Calculated properties

PdZn2In (space group Cmcm) by r2SCAN meta-GGA -> reflectance at 450 nm 61 %, reflectance at 550 nm 66 %, reflectance at 633 nm 66 %, reflectance at 650 nm 68 %
BiInS₃ (space group Ama2) by r2SCAN+rVV10 -> 3p-projected electron count per S site in the occupied bands 4.6, barycentre of the filled part of the S 3p band referenced to the valence band edge E_v -2.34 eV